Calculated properties

r2SCAN run on monoclinic O16Si4Ti3Zr (C2, No. 5) finished: V/N = 9.1 Å³/atom
r2SCAN+rVV10 run on cubic UV2 (Fd-3m, No. 227), substitutional lanthanum on the uranium site, site fraction 1/8 finished: energy of substitution = 1.50 eV
optB88-vdW run on tetragonal Cu8Fe (I4/mmm, No. 139), (110) facet, d_slab = 10.7 Å (remark: not the ground state) finished: net magnetization = 0.31 μ_B/atom
LDA run on trigonal AlAs2In (P3m1, No. 156), (11-20) facet, d_slab = 8.3 Å (remark: doubtful: it includes the strain energy of another functional's geometry) finished: surface energy = 0.65 J/m2
SevenNet-l3i5 (machine-learned potential) run on rhombohedral Ba3La4O9 (R3, No. 146) finished: K_0 = 85 GPa
HSE06 run on monoclinic AsBaO5Sc (C2/c, No. 15) finished: lattice parameter a = 7.176 Å, unit cell dimension b = 9.595 Å, lattice parameter c = 7.442 Å
PBEsol run on hexagonal Ce6CoSn2 (P-62m, No. 189) (remark: doubtful) finished: spin polarization near E_F = 11.54 %, maximum local spin moment = 0.227 μB
PBEsol run on orthorhombic HKS (Cmcm, No. 63), (100) facet, d_slab = 9.3 Å finished: calculated direct gap E_g,dir = 3.195 eV
HSE06 run on orthorhombic Cu8Ti7W (Amm2, No. 38), neutral vacant titanium site (site 2 of 5), 32-atom supercell, referenced to the pure elements (remark: doubtful: it includes the strain energy of another functional's geometry) finished: E_f = 3.26 eV
optB86b-vdW run on orthorhombic GeO10Si4 (F222, No. 22), neutral germanium antisite on the silicon site, 30-atom supercell, referenced to the pure elements (remark: doubtful: it includes the strain energy of another functional's geometry) finished: E_f = 4.07 eV
PBEsol run on Ni3Sr2, film, in (100) orientation,, thickness t ≈ 8 Å finished: DOS within ~0.2 eV of E_F = 1.184 states/eV per atom
r2SCAN run on AsCo2Te2, substitutional tin on the arsenic site in a sheet, site fraction 1/7 finished: energy of substitution = 0.65 eV
vdW-DF3-opt2 run on monoclinic NiRh4Zn (C2/m, No. 12) finished: V/N = 13.2 Å³/atom
PBEsol run on tetragonal AsCuZr4 (P4/mcc, No. 124) (remark: without LO-TO splitting) finished: highest Γ-point phonon frequency = 252 cm⁻¹
HSE06 run on rhombohedral Al7AsP6 (R3m, No. 160), neutral arsenic antisite on the aluminum site (site 4 of 7), 56-atom host supercell finished: calculated gap between the highest occupied and lowest unoccupied levels = 0.341 eV, total magnetization of the cell = 0.000 μB, maximum local spin moment = 0.000 μB
mBEEF run on monoclinic HO2Yb finished: V/N = 10.3 Å³/atom
HSE06 run on wolframite-type InNbO4, (010) facet, d_slab = 5.8 Å finished: mean nearest-neighbor separation = 1.911 Å, vertical distance between the film's topmost and bottommost nuclei = 4.457 Å, shortest nearest-neighbor distance = 1.844 Å
PET-MAD-S 1.6 (machine-learned potential) run on orthorhombic Al2BaMgSi (Imm2, No. 44), neutral vacant barium site, 25-atom supercell, referenced to the pure elements finished: E_f = 2.90 eV
r2SCAN run on hexagonal AuC2Ti4Zn (P-6m2, No. 187), (11-20) facet, d_slab = 6.1 Å finished: DOS within ~0.2 eV of E_F = 0.644 states/eV per atom
HSE06 run on WInO4 (P21/c) finished: calculated energy band gap = 0.00 eV
PBEsol run on WC-type NNb (P-6m2, No. 187), substitutional germanium on the niobium site, site fraction 1/18 finished: DOS within ~0.4 eV of E_F = 0.243 states/eV per atom
PET-MAD-S 1.6 (machine-learned potential) run on monoclinic At5Cs2Li3 (C2/m, No. 12), (010) facet, d_slab = 4.8 Å finished: surface energy = 0.11 J/m2
PBEsol+D3 run on tetragonal As7Ga6In (I-4m2, No. 119), neutral indium antisite on the arsenic site (site 1 of 4), 28-atom host supercell finished: calculated gap between the highest occupied and lowest unoccupied levels = 0.000 eV
r2SCAN run on YCuP (P63/mmc), neutral Y interstitial, 24-atom cell finished: DOS within ~0.4 eV of E_F = 0.316 states/eV per atom
HSE12s run on tetragonal Ba2LaRh (P4/nmm, No. 129), (101) facet, d_slab = 8.0 Å finished: calculated energy band gap = 0.00 eV
vdW-DF-cx run on monoclinic AuInNiSn (C2/m, No. 12), (010) facet, d_slab = 6.2 Å (remark: doubtful: it includes the strain energy of another functional's geometry) finished: surface energy = 1.25 J/m2
r2SCAN run on MgCd4O5, (001) film, about 9 Å thick, with Zn for the outermost Cd finished: ionisation energy = 5.80 eV
MGGAC run on monoclinic Pt3Se8Sn (C2/m, No. 12) finished: calculated largest energy gap near the Fermi level = 0.461 eV, calculated gap between the highest occupied and lowest unoccupied levels = 0.461 eV
vdW-DF2 run on Sc3Ni3LiZn2Al3 (Imm2) finished: DOS within ~0.4 eV of E_F = 0.570 states/eV per atom, ΔE_mix vs. F-43m ScNiZnAl and F-43m ScNiLiAl = -5.793 meV atom⁻¹
LDA run on trigonal S10Sn3Zr2 (P-3m1, No. 164), substitutional bismuth on the tin site (site 2 of 2), site fraction 1/9 (remark: doubtful: it includes the strain energy of another functional's geometry) finished: energy of substitution = 1.38 eV
PET-OMAD-S (machine-learned potential) run on tetragonal AgCa2In5 (I4/mmm, No. 139), neutral vacant calcium site, 32-atom supercell, referenced to the pure elements finished: E_f = 2.04 eV
rVV10 run on monoclinic Mo2SeTe3 (P2/m, No. 10), substitutional iodine on the selenium site, site fraction 1/4 finished: energy of substitution = 1.00 eV